gaseous Co(tBu-dad), name: (1,4-di-tert-butyl-1,4-diazabutadiene)cobalt | G0W0@ωB97X-D3(BJ)//ωB97X-D3(BJ) (remark: not checked against measurements; a ground state's spin is unsure) | ionization energy of occupied level 37, counted from the highest, degenerate levels grouped 25.0 eV | ionization energy of occupied level 38, counted from the highest, degenerate levels grouped 26.9 eV | ionization energy of occupied level 39, counted from the highest, degenerate levels grouped 27.2 eV | ionization energy of occupied level 40, counted from the highest, degenerate levels grouped 27.6 eV | ionization energy of occupied level 41, counted from the highest, degenerate levels grouped 27.9 eV
gaseous Fe(iPr-amd), name: (N,N'-diisopropylacetamidinato)iron | G0W0@ωB97X-D3(BJ)//ωB97X-D3(BJ) (remark: not checked against measurements; a ground state's spin is unsure) | ionization energy of occupied level 37, counted from the highest, degenerate levels grouped 18.8 eV | ionization energy of occupied level 38, counted from the highest, degenerate levels grouped 20.2 eV | ionization energy of occupied level 39, counted from the highest, degenerate levels grouped 22.3 eV | ionization energy of occupied level 40, counted from the highest, degenerate levels grouped 23.5 eV | ionization energy of occupied level 41, counted from the highest, degenerate levels grouped 23.5 eV | ionization energy of occupied level 42, counted from the highest, degenerate levels grouped 25.0 eV
gaseous Co(vtms)(CO)2(NO), name: dicarbonyl(nitrosyl)(vinyltrimethylsilane)cobalt | G0W0@ωB97X-D3(BJ)//ωB97X-D3(BJ) (remark: not checked against measurements; spin-contaminated) | ionization energy of occupied level 37, counted from the highest, degenerate levels grouped 22.1 eV | ionization energy of occupied level 38, counted from the highest, degenerate levels grouped 22.1 eV | ionization energy of occupied level 39, counted from the highest, degenerate levels grouped 23.0 eV | ionization energy of occupied level 40, counted from the highest, degenerate levels grouped 24.5 eV | ionization energy of occupied level 41, counted from the highest, degenerate levels grouped 34.9 eV | ionization energy of occupied level 42, counted from the highest, degenerate levels grouped 35.7 eV